Task: estimate the PBEsol ΔSCF on r²SCAN+rVV10 geometries result for a C atom (bonded to 2 H, N and C; one of 4 alike) of intact adsorbed SiH2(NEt2)2 on clean Ru(0001) (areal coverage of 0.63 per square nanometer) (remark: not checked against measurements; at best metastable, as a reacted form is lower).
Answer: core-level C 1s binding-energy shift (relative to C bonded to 2 H, N and C in gaseous SiH2(NEt2)2, after adding the adsorbate-free surface's work function) -0.95 eV

Task: estimate the PBEsol ΔSCF on r²SCAN+rVV10 geometries result for a C atom (bonded to 3 H and Al; one of 3 alike) of intact adsorbed AlMe3 on OH/NH-terminated β-Si₃N₄(0001) with 6.0 OH nm⁻² and 6.0 NH nm⁻² (areal coverage of 0.67 per square nanometer) (remark: not checked against measurements; the surface is metastable, as it has a lower form).
Answer: C 1s XPS chemical shift vs. gas-phase Al(CH3)3 (its C bonded to 3 H and Al) -0.99 eV

Task: estimate the PBEsol ΔSCF on r²SCAN+rVV10 geometries result for a C atom (bonded to 3 H and C; C-C 1.54 Å) of intact adsorbed Ta(NtBu)(NEt2)3 on clean α-Al₂O₃(0001) slab (areal coverage of 0.73 per square nanometer) (remark: not checked against measurements; partly dissociated, with a bond stretched by over 18%).
Answer: core-level C 1s binding-energy shift (relative to C bonded to 3 H and C in gaseous Ta(NtBu)(NEt2)3, 1.53 Å from its heavy neighbour) 0.70 eV

Task: estimate the RPBE ΔSCF on r²SCAN+rVV10 geometries result for a C atom (bonded to 3 H and C; one of 2 alike) of intact adsorbed iPrOH on clean Cu(100) (areal coverage of 0.99 per square nanometer) (remark: not checked against measurements; the hole is probably overscreened in this small cell).
Answer: core-level C 1s binding-energy shift (relative to C bonded to 3 H and C in gaseous iPrOH, a mean over 2 such atoms, after adding the adsorbate-free surface's work function) -0.58 eV

Q: What does PBEsol ΔSCF on r²SCAN+rVV10 geometries give for a C atom (in C16H42N4Zr; bonded to 2 H, N and C; one of 8 alike) of reacted Zr(NEt2)4 (turned into C16H42N4Zr (with H2 from the slab, on O)) on low-cristobalite SiO₂ (101) facet terminated by single silanols at 4.9/nm² (areal coverage of 0.61 per square nanometer) (remark: not checked against measurements; other products may be lower)?
A: The core-level C 1s binding-energy shift (relative to C bonded to 2 H, N and C in gaseous Zr(NEt2)4, a mean over 8 such atoms) is 0.87 eV.

Task: estimate the PBEsol ΔSCF on r²SCAN+rVV10 geometries result for a C atom (in C7H11HfN; bonded to 3 H and N; one of 2 alike) of the adsorbed product of the step O-H* + O-Hf(C5H5)(NMe2)2* → (O)2Hf(C5H5)(NMe2)* + HNMe2 (earlier: HfCp(NMe2)3 binds at O-H and loses NMe2 as HNMe2) on hydroxylated monoclinic HfO₂ (001) facet with 7.6 μ-OH groups per nm² (areal coverage of 0.95 per square nanometer) (remark: not checked against measurements; the product may have lower forms).
Answer: carbon 1s binding energy relative to that of C bonded to 3 H and one N in cyclopentadienyl tris(dimethylamino)hafnium vapour -0.55 eV

Q: What does HSE06 ΔSCF on r²SCAN+rVV10 geometries give for a C atom (bonded to 2 H, O and C) of intact adsorbed EtOH on pristine (010) facet of β-phase Ga₂O₃ (areal coverage of 0.73 per square nanometer) (remark: not checked against measurements; the surface is metastable, as it has a lower form)?
A: The ΔEB(C 1s) relative to gas-phase ethanol (C bonded to 2 H, O and C) is 0.32 eV.

Task: estimate the r²SCAN ΔSCF on r²SCAN+rVV10 geometries result for a C atom (bonded to 2 H, C and Al; C-C 1.53 Å, C-Al 1.98 Å) of intact adsorbed AlEt3 on clean Co(0001) (areal coverage of 1.19 per square nanometer) (remark: not checked against measurements; partly dissociated, with a bond stretched by over 18%; at best metastable, as a reacted form is lower).
Answer: core-level C 1s binding-energy shift (relative to C bonded to 2 H, C and Al in gaseous AlEt3, after adding the adsorbate-free surface's work function) -0.99 eV, initial-state part of the C 1s shift (relative to C bonded to 2 H, C and Al in gaseous AlEt3, after adding the adsorbate-free surface's work function) 0.94 eV and final-state (screening) part of the C 1s shift (relative to C bonded to 2 H, C and Al in gaseous AlEt3, after adding the adsorbate-free surface's work function) -1.93 eV

Q: What does r²SCAN ΔSCF on r²SCAN+rVV10 geometries give for a C atom (in C5H5Ni; bonded to H, 2 C and Ni; one of 5 alike) of reacted NiCp2 (split into C5H5Ni (on N) and C5H5 (on Ti)) on bare TiN(100) (coverage 0.86 per nm²) (remark: not checked against measurements; other products may be lower)?
A: The shift in C 1s core ionisation energy (binding energy plus adsorbate-free surface work function) relative to carbon attached to 4 H in CH₄ gas is -3.24 eV, the carbon 1s chemical shift (initial-state part, relative to carbon bonded to 4 H in CH₄ vapour, after adding the work function of the surface without adsorbates) is 0.40 eV and the final-state (FS) term of the C 1s CLS (ref. C bound to 4 H in CH₄ gas, adsorbate-free surface WF added) is -3.64 eV.

Q: What does r²SCAN ΔSCF on r²SCAN+rVV10 geometries give for a C atom (bonded to 2 H, C and S) of intact adsorbed BuSH on clean NiSi(010) surface (indexed in Pnma with b as the shortest axis) (areal coverage of 0.89 per square nanometer) (remark: not checked against measurements; the thin slab distorts; the surface is metastable, as it has a lower form; at best metastable, as a reacted form is lower)?
A: The core-level C 1s binding-energy shift (relative to C bonded to 2 H, C and S in gaseous BuSH, after adding the adsorbate-free surface's work function) is -1.16 eV, the initial-state part of the C 1s shift (relative to C bonded to 2 H, C and S in gaseous BuSH, after adding the adsorbate-free surface's work function) is 1.11 eV and the final-state (screening) part of the C 1s shift (relative to C bonded to 2 H, C and S in gaseous BuSH, after adding the adsorbate-free surface's work function) is -2.27 eV.

Q: What does PBEsol ΔSCF on r²SCAN+rVV10 geometries give for a C atom (bonded to O and Co; C-O 1.16 Å, C-Co 1.72 Å) of intact adsorbed dicobalt hexacarbonyl tert-butylacetylene on bare amorphous InGaZnO₄ substrate (areal coverage of 0.86 per square nanometer) (remark: not checked against measurements; one small patch, and a learned potential made the glass; less sure, as electrons probably drifted into a level that the hole pulls down)?
A: The core-level C 1s binding-energy shift (relative to C bonded to O and Co in gaseous CCTBA, a mean over 6 such atoms) is -0.05 eV.

Task: estimate the PBEsol ΔSCF on r²SCAN geometries result for Mg on C's site next to Sn on C's site in C (Fd-3m) (charge -2, atom: C with 2 C at 1.42 Å, 1 Mg at 1.81 Å and 1 Sn at 2.04 Å, 1.7 Å from the defect) (remark: such values missed their lab check; one k-point can split like atoms by about 0.3 eV).
Answer: EB(C 1s) − EB(C 1s, perfect crystal) -6.56 eV

Task: estimate the RPBE ΔSCF on r²SCAN+rVV10 geometries result for a C atom (bonded to H and 2 C, and to Ta of the surface; C-C 1.44 to 1.52 Å, C-surface Ta 2.37 Å; one of 4 alike) of intact adsorbed aniline on adsorbate-free cubic-phase TaN(100) with structural distortion (areal coverage of 0.65 per square nanometer) (remark: not checked against measurements; the thin slab distorts; the surface is metastable, as it has a lower form; the slab is probably too thin, so it may be 0.4 eV off).
Answer: core-level C 1s binding-energy shift (relative to C bonded to H and 2 C in gaseous aniline, a mean over 4 such atoms, after adding the adsorbate-free surface's work function) -2.32 eV

Q: What does PBEsol ΔSCF on r²SCAN+rVV10 geometries give for a C atom (in C2H6InO; bonded to 3 H and C) of the adsorbed product of the step O-InEt2* + H2O → O-InEt(OH)* + C2H6 (earlier: InEt3 binds at O-H and loses Et as C2H6) on hydroxylated wz-ZnO(0001) (5.6 μ-OH nm⁻²) (areal coverage of 0.92 per square nanometer) (remark: not checked against measurements; the slab has an unscreened polarization field; the product may have lower forms)?
A: The core-level C 1s binding-energy shift (relative to C bonded to 3 H and C in gaseous InEt3) is -1.54 eV.

Task: estimate the r²SCAN ΔSCF on r²SCAN+rVV10 geometries result for a C atom (bonded to 2 H, N and C; one of 4 alike) of intact adsorbed SiH2(NEt2)2 on clean MgO(100) slab (areal coverage of 0.57 per square nanometer) (remark: not checked against measurements).
Answer: ΔEB C 1s (ref. C bonded to 2 H, N and C in gaseous BDEAS) -1.22 eV, initial-state part of the C 1s shift (relative to C bonded to 2 H, N and C in gaseous SiH2(NEt2)2) -0.28 eV and final-state (screening) part of the C 1s shift (relative to C bonded to 2 H, N and C in gaseous SiH2(NEt2)2) -0.94 eV

Task: estimate the PBEsol ΔSCF on r²SCAN+rVV10 geometries result for a C atom (bonded to N and 3 C; one of 2 alike) of intact adsorbed SiH2(NHtBu)2 on clean C54-TiSi₂(001) slab (areal coverage of 0.64 per square nanometer) (remark: not checked against measurements; the thin slab distorts; the surface is metastable, as it has a lower form; at best metastable, as a reacted form is lower; the hole is probably overscreened in this small cell).
Answer: core-level C 1s binding-energy shift (relative to C bonded to N and 3 C in gaseous SiH2(NHtBu)2, after adding the adsorbate-free surface's work function) -0.75 eV

Task: estimate the RPBE ΔSCF on r²SCAN+rVV10 geometries result for a C atom (in C2H5; bonded to 3 H and C; one of 2 alike) of reacted GaEt3 (split into C2H5Ga (on Pt) and 2 × C2H5 (on Pt)) on bare Pt(111) (coverage 0.94 per nm²) (remark: not checked against measurements; other products may be lower).
Answer: C 1s core-level shift vs. C bonded to 3 H and C in gaseous TEGa (adsorbate-free surface work function added) -1.01 eV

Task: estimate the PBEsol ΔSCF on r²SCAN+rVV10 geometries result for a C atom (in CH3Ga; bonded to 3 H and Ga) of the adsorbed product of the step O-H* + O-GaMe2* → (O)2GaMe* + CH4 (earlier: GaMe3 binds at O-H and loses Me as CH4) on hydroxylated rutile SnO₂(110) slab, 4.7 terminal OH and 4.7 μ-OH per nm² (areal coverage of 0.78 per square nanometer) (remark: not checked against measurements; the product may have lower forms).
Answer: ΔEB(C 1s) relative to gas-phase TMGa (C bound to 3 H and Ga) -0.55 eV

Task: estimate the HSE06 ΔSCF on r²SCAN+rVV10 geometries result for a C atom (in C2H6InO; bonded to 3 H and O) of the adsorbed product of the step O-InMe2* + H2O2 → O-InMe(OMe)* + H2O (earlier: InMe3 binds at O-H and loses Me as CH4) on hydroxylated bixbyite In₂O₃(111) surface with 3.4 bridging OH groups per nm² (areal coverage of 0.56 per square nanometer) (remark: not checked against measurements; the product may have lower forms).
Answer: C 1s binding energy shift with respect to C bound to 3 H and one In in gaseous trimethylindium 1.12 eV

Task: estimate the PBEsol ΔSCF on r²SCAN+rVV10 geometries result for a C atom (in CH3; bonded to 3 H, and to 3 Mo of the surface) of reacted SiMe3F (split into C2H6FSi (on Mo) and CH3 (on Mo)) on clean Mo(110) (areal coverage of 0.89 per square nanometer) (remark: not checked against measurements; other products may be lower).
Answer: core-level C 1s binding-energy shift (relative to C bonded to 3 H and Si in gaseous SiMe3F, after adding the adsorbate-free surface's work function) -1.16 eV

Q: What does HSE06 ΔSCF on r²SCAN+rVV10 geometries give for a C atom (bonded to 2 F and C, and to Ge of the surface; C-F 1.37 Å, C-C 1.50 Å, C-surface Ge 2.05 Å) of intact adsorbed hexafluorobutadiene on bare Ge(100) in the p(2×2) buckled-dimer reconstruction (areal coverage of 0.78 per square nanometer) (remark: not checked against measurements)?
A: The C 1s BE shift (reference: C attached to C and 2 F in C₄F₆ vapor) is -3.07 eV.

Q: What does HSE06 ΔSCF on r²SCAN geometries give for an oxygen interstitial adjacent to chlorine replacing carbon in 4H-carborundum (4H polytype, charge +3, on the C site with 4 Si at 1.88 to 1.90 Å, atom: C with 1 O at 1.43 Å and 3 Si at 1.81 to 1.88 Å, 1.4 Å from the defect) (remark: such values missed their lab check)?
A: The carbon 1s core-electron binding energy minus its value at the same site in the defect-free lattice is 2.37 eV and the ΔEB(C 1s) relative to the perfect-crystal C site average is 2.34 eV.

Task: estimate the r²SCAN ΔSCF on r²SCAN+rVV10 geometries result for a C atom (in C6H15NSi; bonded to 3 H and C; one of 3 alike) of reacted SiH3(NiPr2) (split into C6H16NSi (on W) and H (on W)) on bare W(110) (coverage 0.88 per nm²) (remark: not checked against measurements; other products may be lower; the hole is probably overscreened in this small cell; a charge-transfer final state, so the main line may lie higher).
Answer: vacuum-referenced C 1s binding-energy shift (work function of the adsorbate-free surface added) vs. gas-phase SiH₃(NiPr₂) (C bonded to 3 H and C) -0.21 eV

Task: estimate the r²SCAN ΔSCF on r²SCAN+rVV10 geometries result for a C atom (bonded to 3 H and Al; C-Al 1.98 Å) of intact adsorbed AlHMe2 on bare Ir(111) (coverage 0.98 per nm²) (remark: not checked against measurements; at best metastable, as a reacted form is lower).
Answer: core-level C 1s binding-energy shift (relative to C bonded to 3 H and Al in gaseous AlHMe2, after adding the adsorbate-free surface's work function) -1.09 eV, initial-state part of the C 1s shift (relative to C bonded to 3 H and Al in gaseous AlHMe2, after adding the adsorbate-free surface's work function) 1.93 eV and final-state (screening) part of the C 1s shift (relative to C bonded to 3 H and Al in gaseous AlHMe2, after adding the adsorbate-free surface's work function) -3.02 eV

Task: estimate the PBEsol ΔSCF on r²SCAN+rVV10 geometries result for a C atom (bonded to H, O and C) of intact adsorbed MeCHO on (001)-oriented anatase TiO₂ after surface hydroxylation (4.7 × 10¹⁴ terminal OH groups/cm²) (areal coverage of 0.78 per square nanometer) (remark: not checked against measurements; the real surface's full reconstruction is left out; at best metastable, as a reacted form is lower; less sure, as electrons probably drifted into a level that the hole pulls down).
Answer: core-level C 1s binding-energy shift (relative to C bonded to H, O and C in gaseous MeCHO) -0.81 eV

Task: estimate the PBEsol ΔSCF on r²SCAN+rVV10 geometries result for a C atom (in C5H16NSi, which has no bond to the surface; bonded to 3 H and N; one of 2 alike) of reacted SiMe3(NMe2) (turned into C5H16NSi (with H from the slab, with no bond to the surface)) on GaAs(100)-(2×2), ending in As dimers with one H each (areal coverage of 0.78 per square nanometer) (remark: not checked against measurements; other products may be lower).
Answer: EB(C 1s) − EB(C 1s of C bonded to 3 H and one N in SiMe3(NMe2) gas) 0.46 eV

Q: What does HSE06 ΔSCF on r²SCAN+rVV10 geometries give for a C atom (bonded to 3 H and N; one of 8 alike) of intact adsorbed Hf(NMe2)4 on amorphous Si₂N₂O surface bearing 1.7 NH₂, 3.4 OH and 3.4 NH nm⁻² (areal coverage of 0.85 per square nanometer) (remark: not checked against measurements; one small patch, and a learned potential made the glass; the surface is metastable, as it has a lower form)?
A: The C 1s core-level shift (CLS) vs. C bonded to 3 H and N in gas-phase TDMAH, averaged over 8 such atoms is -0.40 eV.

Q: What does HSE06 ΔSCF on r²SCAN+rVV10 geometries give for a C atom (in C4H10Al; bonded to 2 H, C and Al; one of 2 alike) of reacted AlEt3 (split into C4H11AlO (with OH from the slab, with no bond to the surface) and C2H5 (on Si)) on (100) surface of Si₀.₅Ge₀.₅ with each dimer capped by OH at silicon and H at germanium, the groups alternating sides along the row (areal coverage of 0.82 per square nanometer) (remark: not checked against measurements; one random arrangement of the alloy; other products may be lower)?
A: The C 1s CLS (ref. C bonded to 2 H, C and Al in AlEt3 gas) is -0.76 eV.

Q: What does PBEsol ΔSCF on r²SCAN+rVV10 geometries give for a C atom (in C6H18N3Si; bonded to 3 H and N; one of 6 alike) of reacted SiH(NMe2)3 (split into C6H18N3Si (on Co and Si) and H (on Co)) on pristine CoSi₂(111) terminated by a complete Si–Co–Si triple layer (areal coverage of 0.91 per square nanometer) (remark: not checked against measurements; other products may be lower)?
A: The ΔBE(C 1s) vs. C bonded to 3 H and N in SiH(NMe2)3(g) (adsorbate-free surface work function added) is -0.02 eV.

Q: What does PBEsol ΔSCF on r²SCAN+rVV10 geometries give for a C atom (bonded to 3 H and N; one of 4 alike) of intact adsorbed Hf(NEtMe)4 on clean AlN(101̄0) slab (areal coverage of 0.59 per square nanometer) (remark: not checked against measurements; partly dissociated, with a bond stretched by over 18%; at best metastable, as a reacted form is lower)?
A: The core-level C 1s binding-energy shift relative to C bonded to 3 H and N in gaseous Hf(NEtMe)4, a mean over 4 such atoms is -0.50 eV.

Task: estimate the r²SCAN ΔSCF on r²SCAN+rVV10 geometries result for a C atom (in CH3; bonded to 3 H, and to Ga of the surface) of reacted SiHMe3 (split into C2H7Si (on N) and CH3 (on Ga)) on clean GaN(101̄0) slab (areal coverage of 1.01 per square nanometer) (remark: not checked against measurements; other products may be lower).
Answer: core-level C 1s binding-energy shift (relative to C bonded to 3 H and Si in gaseous SiHMe3) -1.39 eV, initial-state part of the C 1s shift (relative to C bonded to 3 H and Si in gaseous SiHMe3) 0.39 eV and final-state (screening) part of the C 1s shift (relative to C bonded to 3 H and Si in gaseous SiHMe3) -1.78 eV

Task: estimate the PBEsol ΔSCF on r²SCAN+rVV10 geometries result for a C atom (bonded to 3 H and O) of intact adsorbed MeOH on clean Pd(111) (areal coverage of 0.95 per square nanometer) (remark: not checked against measurements).
Answer: core-level C 1s binding-energy shift (relative to C bonded to 3 H and O in gaseous MeOH, after adding the adsorbate-free surface's work function) -1.38 eV